With vdW-DF3-opt1, we obtain for Sn5Ge2Si5 [P1] a calculated E_gap (HOMO-LUMO) of 0.000 eV.